{"formula": "rhombohedral AlC3Nb2Ti", "sg": "R3m, rhombohedral", "case": "vanadium dopant on a Nb site (6-fold site), substituted fraction x = 1/8", "xc": "DFT-PBEsol", "density of electronic states g(E) within roughly 0.4 eV on either side of the Fermi level [states/eV per atom]": 0.437}
{"formula": "tetragonal CoPbSn", "sg": "P4/mbm, tetragonal", "xc": "SevenNet-l3i5 (machine-learned potential)", "ΔEf [eV atom⁻¹]": 0.1}
{"formula": "monoclinic Ag4Cu", "sg": "C2/c, monoclinic", "case": "(001) surface plane, 6.9 Å slab", "xc": "DFT (r2SCAN)", "nearest-neighbor distance averaged over all atoms [angstrom]": 2.723, "height difference between the highest and lowest nuclei in the film [angstrom]": 4.734, "shortest interatomic distance [angstrom]": 2.595}
{"formula": "Mn3Rh2Se8", "sg": "C2/m", "xc": "hybrid DFT (HSE06)", "remark": "not the ground state", "net magnetization [μB/atom]": 0.8}
{"formula": "orthorhombic CoGa2", "sg": "Cmcm, orthorhombic", "case": "(001) surface plane, 6.9 Å slab", "xc": "hybrid DFT (HSE06)", "remark": "doubtful: it includes the strain energy of another functional's geometry", "E_surf [J/m²]": 1.4}
{"formula": "triclinic La8Pt2Ru3", "sg": "P-1, triclinic", "case": "neutral Pt on the Ru site (6-fold site), relative to the pure elements, supercell of 26 atoms", "xc": "vdW-DF2", "remark": "doubtful: it includes the strain energy of another functional's geometry", "formation energy [eV]": -1.5}
{"formula": "Al2O7Si2", "case": "(010) film, ~12 Å thick, indexed on the ordered crystal's axes, outermost Al replaced by Ga", "xc": "DFT-PBEsol", "nearest-neighbor distance averaged over all atoms [angstrom]": 1.676, "vertical distance between the top and bottom atoms [angstrom]": 11.15, "separation between a replacement atom and the closest atom in the rest of the thin film [angstrom]": 1.790}
{"formula": "L21 AlCu2Ti", "case": "Nb dopant on a Ti site, substituted fraction x = 1/8", "xc": "DFT (LDA)", "density of electronic states g(E) within roughly 0.4 eV on either side of the Fermi level [states/eV per atom]": 0.485}
{"formula": "monoclinic Al2Ga3NP4", "sg": "C2, monoclinic", "xc": "PBE0", "remark": "doubtful: it includes the strain energy of another functional's geometry", "energy of mixing ΔE_mix (reference states: Al5NP4 and Ga5NP4, both in space group I-4) [meV atom⁻¹]": -15.23}
{"formula": "trigonal ordered In0.5Ga0.5S0.75Te0.25", "sg": "P3m1, trigonal", "case": "neutral In-site vacancy (site 1 of 2), 32 atoms per supercell", "xc": "r2SCAN+D3(BJ)", "average outward displacement of the defect's nearest neighbors [angstrom]": -0.059, "maximum host-atom displacement [angstrom]": 0.746}
{"formula": "tetragonal Ge7Ir5", "sg": "I4mm, tetragonal", "case": "neutral Ir on the Ge site (site 3 of 3), 36 atoms per supercell", "xc": "vdW-DF-cx", "density of electronic states g(E) within roughly 0.4 eV on either side of the Fermi level [states/eV per atom]": 0.393}
{"formula": "LiNbO3-type ZnSnO3", "sg": "R3c", "case": "Hf substituting for Sn, 1 in 8", "xc": "MACE-MPA-0 (machine-learned potential)", "energy of substitution [eV]": -5.6}
{"formula": "orthorhombic Ga2N4SnZn", "sg": "Pmm2, orthorhombic", "case": "vanadium dopant on a Sn site, substituted fraction x = 1/4", "xc": "DFT-PBEsol", "computed largest energy gap near the Fermi level [eV]": 0.269, "computed occupied-unoccupied gap [eV]": 0.000}
{"formula": "monoclinic Ag2AlY3", "sg": "C2/m, monoclinic", "xc": "HISS", "density of electronic states g(E) within roughly 0.4 eV on either side of the Fermi level [states/eV per atom]": 0.541}
{"formula": "orthorhombic Ge2Si2Ti3V", "sg": "Pmmm, orthorhombic", "case": "neutral Ti-site vacancy (site 3 of 3), 32 atoms per supercell", "xc": "DFT-PBEsol", "density of electronic states g(E) within roughly 0.4 eV on either side of the Fermi level [states/eV per atom]": 0.693}
{"formula": "monoclinic Al4Mg2Sr3", "sg": "C2/m, monoclinic", "case": "(010) surface plane, 9.6 Å slab", "xc": "hybrid DFT (HSE06)", "remark": "doubtful: it includes the strain energy of another functional's geometry", "E_surf [J/m²]": 0.7}